Within r2SCAN+rVV10, hexagonal WSe₂ (space group P6₃/mmc, #194) (2H structure, (0001)[2-1-10] shear strain applied, other strain components free to relax) is found to have a normal strain ε_n across the shear plane at γ = 1.4% of 0.0 %, a normal strain ε_n across the shear plane at γ = 3.5% of 0.3 %, a normal strain ε_n across the shear plane at γ = 5.2% of 0.6 %, a normal strain ε_n across the shear plane at γ = 6.1% of 0.8 %, a normal strain ε_n across the shear plane at γ = 7% of 1.1 % and a normal strain ε_n across the shear plane at γ = 7.9% of 1.2 %. Within harmonic transition-state theory on optB88-vdW//rev-vdW-DF2, the reaction Al(C₂H₅)₃* → Al(C₂H₅)₂* + C₂H₅* on Al-terminated Al₃Ta(110) whose surface already holds 2.9 N(CH₃)₂ per nm² (simulation cell of 1.4 nm² in the surface plane) (remark: the same calculation in rev-vdW-DF2 missed its lab check on clean surfaces' barriers; it may split as it lands; the layer rearranges into a higher form than its reference, and a lower one may exist; may be too fast, as any rise to the separated fragments isn't counted) is found to have a log10 k_fwd (s⁻¹) at 200 °C of 7.6, a log10 k_fwd (s⁻¹) at 300 °C of 8.0 and a log10 k_fwd (s⁻¹) at 400 °C of 8.4. Within transition-state theory on PBEsol, an isolated Mn adatom at the A-type step (square microfacet) of Pt(111) (remark: the same calculation in r2SCAN+rVV10 missed its lab check on barriers) is found to have a hopping rate per path along the step edge, at its foot, at 25 °C of 110 s⁻¹, a hopping rate per path along the step edge, at its foot, at 100 °C of 15000 s⁻¹, a hopping rate per path along the step edge, at its foot, at 250 °C of 4.2e+06 s⁻¹ and a hopping rate per path along the step edge, at its foot, at 400 °C of 9.6e+07 s⁻¹. A free-standing [010] nanowire (d = 0.87 nm) of orthorhombic PdSi (space group Pnma, #62) (14 atoms/cell, cell formula Pd₇Si₇, 300 K, I ∥ wire axis, site-projected within atomic spheres) was studied in r²SCAN, where its proportion of the total ballistic conductance G_bal on atoms with reduced coordination equals 84.0 %. Within r²SCAN, an O atom (bonded to 1 In, 1 Ga and 2 Zn; 2.85 Å from the defect) at an O vacancy holding two H (charge 0; as two H on metals; the missing O was bonded to 2 In and 2 Zn; nearest metals In at 2.2 Å, In at 2.2 Å, Zn at 2.4 Å, Zn at 3.1 Å and Zn at 3.1 Å) in amorphous In-Ga-Zn oxide (In:Ga:Zn = 2:1:3) (remark: not checked against measurements; a learned potential made the glass; with the core hole its sign may differ) is found to have an initial-state O 1s binding energy relative to the average for oxygen in the defect-free film of 0.44 eV and an initial-state O 1s core-level shift (CLS) from the same atom's binding energy in the pristine structure of -0.11 eV. SiH₃(NiPr₂) on an initially clean (111) surface of Cu₂O (coverage 0.81 per nm², reacted: split into SiC6H16N (on Cu and O) and H (on Cu), 1 Si-H bond opened) was studied in ωB97M-V//r2SCAN+rVV10 (remark: not checked against measurements; other products may be lower), where its reactive adsorption energy from the gas (negative if exothermic) equals -2.88 eV. A pair made of chlorine in an interstitial position and a vacancy on the calcium sublattice in rhombohedral CaSi₂ (space group R-3m, #166) was studied in RPBE + defect scattering theory (remark: not checked against measurements), where its average residual resistivity per at.% over crystal directions, dilute limit equals 66.4 μΩ cm per at.%. Within CCSD(T)//ωB97X-D3(BJ), the gas-phase dissociative electron attachment e⁻ + MgCl(NHtBu) → Mg(NHtBu)⁻ + Cl (remark: not checked against measurements) is found to have a 0 K thermochemical limit for the reaction of 3.74 eV. an excess Ni atom in non-crystalline La₂Hf₂O₇ (charge state q = 0, lowest-energy site per supercell, averaged over supercells) was studied in r²SCAN (remark: not checked against measurements; a learned potential made the glass), where its solution energy with respect to elemental bulk Ni equals 1.63 eV and its solution energy with a gas-phase Ni atom as reference equals -2.96 eV. cubic Fe (space group Im-3m, #229) (tensile axis ∥ [110], all other σ_ij = 0) was studied in PBEsol, where its relative change in volume ΔV/V_0 under 1% tensile strain equals 0.4 %, its relative change in volume ΔV/V_0 under 2.5% tensile strain equals 1.2 %, its relative change in volume ΔV/V_0 under 5% tensile strain equals 2.6 %, its relative change in volume ΔV/V_0 under 7.5% tensile strain equals 4.1 %, its relative change in volume ΔV/V_0 under 10% tensile strain equals 5.7 % and its relative change in volume ΔV/V_0 under 12.5% tensile strain equals 7.4 %. Within r2SCAN-D4//ωB97X-D3(BJ), the reactant complex of the gas-phase protolysis TaH3Cp2 + HCl → TaH2Cp2Cl + H2 (multiplicity = 1) (remark: not checked against measurements) is found to have a ΔH(298 K) relative to separated reactants of -33.9 kJ mol⁻¹. Within HSE06, a pair made of a fluorine atom occupying an oxygen lattice site and a zinc atom occupying an indium lattice site in bixbyite In₂O₃ (space group Ia-3, #206) (charge +1, spin 1/2, on the In site with 6 O at a mean 2.19 Å, about C1 symmetry, nucleus: Zn with 5 O at 2.04 to 2.12 Å, part of the defect, 2.06 Å from the atom with the most spin) (remark: the isotropic part lacks core polarization) is found to have an isotropic hyperfine coupling constant of ⁶⁷Zn of -61.0 MHz and a Zn-67 anisotropic HFCC A_dip (A∥ = A_iso + 2A_dip) of -4.30 MHz. the reaction Rh(Cp)* → Rh* + (Cp)* on Rh(100) was studied in RPBE//rev-vdW-DF2, where its barrier height from the adsorbed reactant to the transition state equals 1.29 eV. Within r2SCAN+rVV10, an unsupported (111) nanosheet comprising 6 cationic layers of orthorhombic Pca21-Hf₀.₅Zr₀.₅O₂ (polar along c, Hf and Zr alternating plane by plane, 1×2 supercell, 2 OH⁻ added to the positive end and 2 H⁺ added to the negative end of the polarization, 2 Y replacing Hf and 1 missing O per 91 Å² cell, dopants placed in the middle layers) (remark: not checked against measurements) is found to have an effective coordination number averaged over Y sites of 6.4, an average length of the bonds formed by yttrium of 2.274 Å, an average Bader charge on the yttrium atoms of 2.24 e, an Y–Y NN distance of 6.39 Å, a smallest separation between yttrium and a vacant oxygen site of 2.10 Å and an average change in bond vectors far from the dopants of 0.02 Å. one Sc atom on free-standing monolayer 1H-WSe2 with O in place of one Se of the upper face (where it lands from above) was studied in r2SCAN+rVV10 (remark: this method missed its lab check), where its z coordinate relative to the sheet's mid-plane equals 2.31 Å. the (100) surface of body-centred tetragonal (P42/mnm) GaN (chemical potential of water -1.5 eV, referenced to the energy of a free H2O molecule at 0 K, lowest-energy termination identified) was studied in r2SCAN+rVV10 (remark: this method missed its lab check), where its γ equals 0.95 J/m2. A pair made of a chlorine atom occupying a carbon lattice site and nitrogen in an interstitial position in 4H-SiC (4H polytype, charge -1, spin 1/2, on the hexagonal site of C, about Cs symmetry, nucleus: C with 4 Si at 1.86 to 1.90 Å, 2.91 Å from the atom with the most spin, mean of 2 alike) was studied in DD-PBE0 on HSE06 geometries, where its A_iso(¹³C) equals 19.6 MHz, its ¹³C anisotropic hyperfine parameter b (A∥ = a + 2b) equals 1.57 MHz and its N↑ − N↓ in the atom's Voronoi cell equals 0.028 electrons. Within r²SCAN, a Zn atom (bonded to 4 O; 3.38 Å from the defect) at interstitial H (charge -1; as H on metal; nearest metals Zn at 1.7 Å, In at 2.0 Å, Ga at 3.0 Å, In at 3.3 Å and Zn at 3.4 Å) in amorphous multicomponent oxide with In, Ga and Zn cations in a mole ratio of 3:2:1 (remark: such values missed their lab check; a learned potential made the glass; usually not the lowest form at this charge; includes a lasting rearrangement of the glass) is found to have a ⁶⁷Zn NMR quadrupolar coupling parameter C_Q of 14.8 MHz and a η (EFG) of 0.46. Within RPBE//rev-vdW-DF2, Si₂H₆* → 2 SiH₃* on Si-terminated Mo₃Si(110) with 8.9 nm⁻² of preadsorbed Si (simulation cell of 1.35 nm² in the surface plane) (remark: the reactant is unbound in this method, so this means little) is found to have a barrier height from the adsorbed reactant to the transition state of 0.85 eV. gaseous Pd(PF3)2 (name: bis(trifluorophosphine)palladium) was studied in G0W0@ωB97X-D3(BJ)//ωB97X-D3(BJ) (remark: not checked against measurements), where its BE of occupied level 1 (levels counted from the highest, degeneracies grouped) equals 9.1 eV, its BE of occupied level 2 (levels counted from the highest, degeneracies grouped) equals 9.6 eV, its BE of occupied level 3 (levels counted from the highest, degeneracies grouped) equals 9.8 eV, its BE of occupied level 4 (levels counted from the highest, degeneracies grouped) equals 10.4 eV, its BE of occupied level 5 (levels counted from the highest, degeneracies grouped) equals 13.0 eV and its BE of occupied level 6 (levels counted from the highest, degeneracies grouped) equals 14.4 eV. Within HSE06 (relaxed in HSE06) + transition-state theory with r2SCAN prefactors, interstitial Cl in amorphous Ga-Zn oxide (Ga:Zn = 1:1) (mean over sites) (remark: a learned potential made the glass; not checked against measurements; a lower hop is often missed; one hop doesn't show how mobile it is) is found to have a log10 of the lowest-barrier hop rate per second, charge -1, Cl moving to another site, at 100 °C of -5.5, a log10 of the lowest-barrier hop rate per second, charge -1, Cl moving to another site, at 250 °C of -0.3 and a log10 of the lowest-barrier hop rate per second, charge -1, Cl moving to another site, at 400 °C of 2.6. A surface O atom (bonded to Si, and to Co of the adsorbate; 0.3 Å below the adsorbate-free surface's top heavy atom) beside the adsorbed product of the step O-Co(C5H5)* + HCOOH → O-Co(O2CH)* + CpH (earlier: CoCp2 binds at O-H and loses Cp as CpH) on α-cristobalite SiO₂(101) surface with 4.9 single silanol groups per nm² (coverage 0.61 × 10¹⁴ cm⁻²) was studied in r2SCAN ΔSCF on r2SCAN+rVV10 geometries (remark: its lab check passed, but had no case like this; the product may have lower forms), where its O 1s core-level binding energy (CLBE, from the surface's pre-adsorption vacuum level, aligned to one measured peak) equals 536.21 eV, its O 1s chemical shift referenced to the substrate's own O 1s line equals -1.76 eV, its O 1s BE shift from the substrate line (initial-state part only) equals -1.22 eV and its O 1s final-state shift vs. the substrate line equals -0.54 eV. One Kr atom in TiSi₂O₆ glass (at one cell's bottleneck, in a ring of 1 Ti, 7 Si and 8 O atoms, centred 1.77 Å from the nearest atom of the undisturbed glass, closest contact Kr to O 2.76 Å) was studied in r2SCAN+rVV10 (remark: a learned potential made the glass), where its jump length across the barrier equals 6.1 Å, its maximum net displacement of a glass atom in the jump over the barrier equals 0.8 Å, its E_m of that single hop from its higher-energy site (coarser settings) equals 1.69 eV and its hopping barrier for that one jump from its deeper minimum, using coarser settings equals 1.98 eV. Within HSE06 ΔSCF on r2SCAN geometries, a Ga atom (neighbours O at 1.84, 1.85 and 1.86 Å; H at 1.62 Å; nearest metal Zn at 3.01 Å; 1.62 Å from the defect) at an O vacancy holding one H (charge +1; as H on metal; the missing O was bonded to 2 Ga and 1 Zn; nearest metals Ga at 1.7 Å, Zn at 2.0 Å, Ga at 2.9 Å, Zn at 3.1 Å and Ga at 3.4 Å) in amorphous Ga-Zn-O with Ga:Zn = 1:5 (remark: not checked against measurements; a learned potential made the glass; without the cell's charged background, about 0.2 eV higher per unit of positive charge) is found to have a gallium 2p core-level binding energy minus its mean value in the film without defects of 0.47 eV.